At the scalar-relativistic LDA level, a two-atom system of uncharged P and La in free space (collision: head-on, energy: CM frame, electronic state: lowest found) (remark: not checked against measurements) shows a r_min(E = 1000 eV) of 0.571 angstrom and a r_min(E = 3000 eV) of 0.3863 angstrom. At the HSE06 hybrid DFT level, the Li_i–Al_Si center in Si (charge-state-specific ground-state geometry) shows a formation energy change ΔE_form of the defect in charge state 0 for a -1.5% hydrostatic change in cell volume of 98 meV, a formation energy change ΔE_form of the defect in charge state 0 for a +1.5% hydrostatic change in cell volume of -96 meV, a formation energy relative to the unstrained crystal at -2% biaxial strain in the (001) plane, most stable orientation, defect charge 0 of 165 meV, a formation energy relative to the unstrained crystal at +2% biaxial strain in the (001) plane, most stable orientation, defect charge 0 of -161 meV, a formation enthalpy change of the defect in charge state 0 with uniaxial loading along [110] to -1% strain, preferred orientation of 32 meV and a formation enthalpy change of the defect in charge state 0 with uniaxial loading along [110] to +1% strain, preferred orientation of -44 meV. According to ωB97X-D3(BJ), the initial complex formed by RhCl(PF3)2 and SiH4 en route to Rh(SiH3)(PF3)2 and HCl via gas-phase silylation (singlet state) has a d(H–Cl) for the bond formed by the reaction of 2.81 angstrom and a Mayer bond order of the H–Cl bond formed in the reaction of 0.00. According to r2SCAN meta-GGA, the polar Pca2₁ phase of HfO2 with 6.25 cat.% Ti (in-plane cell vectors of the polar phase's (001) plane scaled by +3% biaxial strain, own orientation of lowest energy, one special quasi-random Hf30Ti2O64 cell) (remark: not checked against measurements) has an energy relative to the monoclinic film of 93.4 meV per formula unit. At the LAK with a full core hole on r²SCAN geometries level, an O atom (neighbours Ga at 1.90 Å (which has 4 O), In at 2.12 Å (5 O), In at 2.30 Å (5 O), In at 2.59 Å (6 O); 3.93 Å from the defect) at an O vacancy (charge +2; the missing O was bonded to 1 In, 1 Ga and 1 Zn; nearest metals In at 2.2 Å, Ga at 2.4 Å, Zn at 2.7 Å, Zn at 2.8 Å and In at 3.2 Å) in amorphous InGaZnO4 (1 eV broadening, energy scale calibrated to ZnO's measured peak) (remark: such values missed their lab check; a learned potential made the glass) shows an O K-edge absorption threshold (taken at a cross-section of 0.25 Mb) of 531.91 eV, a centroid energy of the O K-edge absorption spectrum between 528 and 548 eV of 537.98 eV, an oxygen K-edge absorption peak energy (1st of 2 peaks) of 533.4 eV and an energy of the 2nd of 2 peaks in the O K-edge XANES of 535.8 eV. According to ωB97M-V//r²SCAN+rVV10, the reaction Hthd → thd* + H* (by O-H scission, opening one of the surface's Si-N bonds; Hthd = 2,2,6,6-tetramethyl-3,5-heptanedione (enol)) on a-Si3N4 slab terminated by NH2 (4.3 nm⁻²) and NH (4.3 nm⁻²) (surface cell area 2.33 nm²) (remark: not checked against measurements; its edge-sharing tetrahedra may be unusually reactive; one patch of a glass that a learned potential made; the slab has a lower form) has an E(adsorbed products) − E(separated reactants) of -0.73 eV. At the ωB97M-V//ωB97X-D3(BJ) level, formation of the I⁺ fragment ion from gaseous MoI2⁺ by neutral loss of MoI (remark: not checked against measurements; includes a large, rough spin-orbit shift) shows a D(0 K) of 4.47 eV. According to a collision-limit estimate on CCSD(T)//PBE0-D3(BJ) with Lindemann falloff, the gas-phase reaction CF3CHO → CF3 + HCO (remark: not checked against measurements) has a log10 of the upper limit to the rate constant in s⁻¹ at 300 °C in 100 Pa of N2 of -13.6. According to r²SCAN-D4//PBE0-D3(BJ), the gas-phase reaction Sn(NHtBu)4 → Sn(NH2)(NHtBu)3 + Me2C=CH2 (remark: not checked against measurements) has a reaction enthalpy ΔHr at T = 298 K of 60.2 kJ/mol. At the transition-state theory on ωB97M-V//r²SCAN+rVV10 level, the reaction O-H* + Ru(tmm)(CO)3 → O-Ru(CO)3(tmm·H)* (Ru(tmm)(CO)3 = tricarbonyl(trimethylenemethane)ruthenium) at a full inhibitor layer of trimethoxy(propyl)silane (bound by Si(nPr)(OMe)3 + H* → SiC5H13O2* + CH4O; 2.3 per nm²), less one molecule per cell, on hydroxylated monoclinic ZrO2(-111) with 4.5 bridging OH nm⁻² (in-plane cell area 1.33 nm², pressure of the gas 10 Pa) (remark: not checked against measurements; from a constrained structure, not a true saddle; the true top may be higher; with estimated vibrations) shows an Ea(from adsorbed state, 250 °C) in the Arrhenius rate law of 1.46 eV, a log k (base 10, k in s⁻¹) for the surface reaction from the adsorbed state at 250 °C of -1.5, a log10 of the backward rate constant (s⁻¹) at 250 °C of 7.3 and a log10 of the one-way (forward) rate per site in s⁻¹ at 250 °C, with no reverse reaction of -3.0. At the r²SCAN+rVV10 with HSE06 band edges level, a Ge_S center in 2H-MoS2 in P63/mmc, no. 194 (remark: a further charge may be stable) shows a most positive thermodynamically stable charge state of 0.00 e and a lowest thermodynamically stable charge state of -2 e. According to ωB97M-V//ωB97X-D3(BJ), the MoF2⁺ + S dissociation pathway of isolated MoSF2⁺ (remark: not checked against measurements; unsure, as CCSD(T) disagrees) has a D(0 K) of 4.15 eV.